First-principles data

We ran r2SCAN on Fe11Mn9Ge12 in P-62m and found that its largest site-resolved magnetic moment is 3.45 μB, its μ_0M is 1.51 T, its magnitude of the spin polarisation P at the Fermi energy is 32 % and its energy of the lowest non-ferromagnetic order relative to the ferromagnetic state is 51 meV per magnetic atom. We ran r2SCAN on NbSc4C4 in C2/m and found that its mean atomic volume is 13.9 Å3/atom. We ran an optimally tuned hybrid (PBE-based, with a spin-orbit correction) on ScH2Br in R-3m and found that its calculated E_g^dir − E_g (optimally tuned hybrid) is 0.19 eV. We ran r2SCAN on Al3FeMn2 in P4/mmm and found that its mean atomic volume is 13.3 Å3/atom. When CaFe2O4-type strontium yttrium oxide is calculated with r2SCAN, the B_0 is 121 GPa. When Mg3YSrLiN4 in Pc is calculated with PBE0, the calculated E_g (direct) is 3.83 eV, the bandgap calculated with spin–orbit coupling (SOC) is 3.82 eV, the density is 3.94 g/cc and the decomposition energy (negative if stable) is 60 meV/atom. When GaCo2Sc4Ge(100) in P4/mmm is calculated with r2SCAN, the specific surface energy is 1.49 J/m². We ran r2SCAN on AuTi2B in Cmcm and found that its G is 108 GPa and its E is 271 GPa.